Simulation summary

Within DFT-PBEsol, FePd2Cu [I4/mmm] is found to have a polycrystalline P-wave velocity of 5.280 km/s, a transverse sound velocity vt of the polycrystalline aggregate of 2.682 km/s and a θD from the mean sound velocity of 379.0 K.